Simulation summary

Cr₂Nb₄C₃P₃ (space group C2/c); DFT (r2SCAN); volume per atom 12.9 Å³ per atom
AgHf₆As₂ (space group P6̄2m); DFT (r2SCAN); bare Drude plasma energy 3.35 eV; smallest principal Drude plasma energy ħω_p 2.15 eV; lowest plasmon frequency 18.01 eV; α_s (opaque sample) 45 %; T_lum (film thickness 10 nm) 22 %; hyperbolic window width 0.00 eV
CuCeRb₂F₈ (space group P1̄); DFT (r2SCAN); electron m* (∥ a) 6.5 m₀
Sr2YbAmO6 (space group P21/c); DFT (r2SCAN); mean Sr Bader volume 16.8 Å3; mean Yb Bader volume 12.0 Å3; mean Am Bader volume 14.3 Å3; mean O Bader volume 14.7 Å3
Sc3Fe7Al2 (space group R-3m); DFT (r2SCAN); Al-site V_zz -2.92 ×10²¹ V/m²; Al quadrupolar asymmetry parameter η_Q 0.00; size of the Al NMR quadrupolar coupling C_Q 10.4 MHz; max. NQR freq. (Al) 3.11 MHz
Y4Rh4Ga (space group C2/m); DFT (r2SCAN); number of 4d electrons per yttrium atom in filled states 1.9; occupied Y 4d band centre relative to E_F -2.31 eV; number of 4d electrons per rhodium atom in filled states 8.5; occupied Rh 4d band centre relative to E_F -2.49 eV; number of 4s electrons per gallium atom in filled states 1.2; occupied Ga 4s band centre relative to E_F -7.11 eV
CaGeF6 (space group R-3); DFT (r2SCAN); bulk-to-shear modulus ratio 0.67; longitudinal wave speed c_L 3.31 km s⁻¹; transverse speed of sound 2.34 km s⁻¹; average speed of sound 2.54 km s⁻¹; Debye temperature (Θ_D) 311 K; amorphous limit of the lattice thermal conductivity 0.75 W/(m K)
RhFeTi₂ (space group Fm3̄m); DFT (r2SCAN); ΔH_f -0.53 eV/atom
SnIn₃Te₄ (space group I4/mmm); r²SCAN+rVV10; In 5s PDOS at E_F (states/eV/In atom) 0.34; In 5p PDOS at E_F (states/eV/In atom) 0.15; Sn 5s PDOS at E_F (states/eV/Sn atom) 0.049; Sn 5p PDOS at E_F (states/eV/Sn atom) 0.21; Te 5s PDOS at E_F (states/eV/Te atom) 0.019; Te 5p PDOS at E_F (states/eV/Te atom) 0.32
ZnAg (space group I4₁/amd); DFT (r2SCAN); D(E_F) 0.21 per eV per atom
Fe₁₂Y₂As₇ (space group P6̄); DFT (r2SCAN); average QTAIM charge of Y 1.67 e; average QTAIM charge of Fe 0.40 e; average QTAIM charge of As -1.16 e
RhCoTa (space group P6₃/mmc); DFT (r2SCAN); size of the Co NMR quadrupolar coupling C_Q 67.2 MHz; max. NQR freq. (Co) 14.4 MHz; Rh-site V_zz -4.16 ×10²¹ V/m²; Rh quadrupolar asymmetry parameter η_Q 0.00